rhombohedral PbSiGe2 (space group R3m), (11-20) surface plane, film 4.2 angstroms in thickness
functional: PBEsol
calculated min. direct gap: 0.635 eV